Calculated properties

DFT-r2SCAN run on glassy InGaZnO4, Zn atom (bonded to 4 O; 3.76 Å from the defect) at interstitial H (charge -1; as H on metal; nearest metals In at 1.9 Å, In at 1.9 Å, Ga at 2.8 Å, Ga at 2.8 Å and Zn at 3.2 Å) (remark: not checked against measurements; a learned potential made the glass; usually not the lowest form at this charge; includes a lasting rearrangement of the glass; without the cell's charged background, about 0.2 eV higher per unit of positive charge; with the core hole its sign may differ) finished: initial-state Zn 1s binding-energy shift (relative to its element's mean in the defect-free film) = 0.21 eV, initial-state Zn 1s binding-energy shift (relative to the same atom without the defect) = -0.25 eV
DFT-PBEsol run on dinickel silicide (Ni2Si) (Pnma, No. 62), random distribution of nickel vacancies, 12.0 per 100 lattice sites, or 18% of the Ni sites finished: typical distance from Si to the nearest Si = 2.96 Å, typical distance from Si to the nearest Ni = 2.25 Å, typical distance from Ni to the nearest Ni = 2.48 Å
B3LYP-D4/C-PCM run on fifth intermediate in the aqueous cleavage of the Si-N bond of Si(NH2)2F-NHSiH3 (a cluster model of silicon nitride) by HF2⁻ with NH4⁺, 3 further explicit waters, etchant at 1 mol/L, its parts already together, associative path; at this point: adduct finished: Si-N distance (bond to the leaving group) = 1.974 Å
PBEsol on r2SCAN+rVV10 geometries run on a free-standing (101) film of 8 cation layers cut from polar orthorhombic (Pca21) ZrO2, polar axis c, bare (remark: not checked against measurements; it may have no barrier to the lower form; only metastable) finished: vacuum level at the polarization's positive face minus that at its negative face = -1.52 eV
a collision-limit estimate on PBE0-D3(BJ) run on the gas-phase reaction BMe2(SMe) → BMe2 + SMe (remark: not checked against measurements) finished: log10 of an upper bound on the high-pressure rate constant in s⁻¹ (200 °C) = -28.8, log10 of an upper bound on the high-pressure rate constant in s⁻¹ (300 °C) = -20.5, log10 of an upper bound on the high-pressure rate constant in s⁻¹ (400 °C) = -14.6
RPBE on r2SCAN geometries run on Rh at an Cu site in a-Cu50Zr50, mean over sites (remark: not checked against measurements; a learned potential made the glass; sites were chosen for an easy hop of the host's atom) finished: binding energy to a neighbouring Cu vacancy (positive if they attract) = 0.13 eV
PBEsol on rescaled r2SCAN geometries run on Mo (Im-3m), free-standing 1.34 nm thick (110) film, 6 atomic layers finished: density of states at the Fermi level = 0.783 states/(eV atom)
HSE06 + Boltzmann transport with a constant mean free path run on delafossite palladium cobaltate (R-3m, No. 166), r2SCAN structure (remark: not checked against measurements) finished: transverse orbital magnetoresistance Δρ/ρ (averaged over three axes, with field times mean free path at 100 T nm) = 0.14 %, transverse orbital magnetoresistance Δρ/ρ (averaged over three axes, with field times mean free path at 1000 T nm) = 12 %, longitudinal orbital magnetoresistance Δρ/ρ (averaged over three axes, with field times mean free path at 100 T nm) = 0.002 %, longitudinal orbital magnetoresistance Δρ/ρ (averaged over three axes, with field times mean free path at 1000 T nm) = 0.12 %
rev-vdW-DF2//r2SCAN+rVV10 run on amorphous Al2O3 surface with 7.2 F atoms per nm², aniline adsorbed, 1.11 nm² cell (remark: not checked against measurements; includes a rearrangement of the surface; one patch of a glass that a learned potential made; the slab has a lower form) finished: molecular adsorption energy (negative if bound) = -1.87 eV
RPBE-D3//r2SCAN+rVV10 run on fluorine adatom on germanium (110) whose top-layer atoms each carry one hydrogen atom, coverage 0.74 per nm² (remark: not checked against measurements; at best metastable, as a reacted form is lower in r2SCAN+rVV10; a bond of the surface opens) finished: adsorption energy (negative if bound) = -2.88 eV, adsorption energy (against half a free F2 molecule) = -1.91 eV
HISS + one-dimensional multiphonon theory with HSE06 coupling run on wurtzite ZnO (P63mc), vacancy of O next to a vacancy of O, net spin 0 μB at charge +2 and 1 μB at charge +1 (remark: one charge is never the lowest (negative U); from an extrapolated curve; near or past the s-wave limit, so it only shows fast capture; such values missed their lab check badly, and real capture can be far faster) finished: direct multiphonon capture cross-section at 300 K (electron capture at charge +2) = 3e-12 cm²
DFT-r2SCAN run on boron arsenide (BAs) (F-43m, No. 216), (111) ISF, under 2% tensile biaxial strain in the plane (remark: not checked against measurements) finished: fault energy = 102 mJ/m²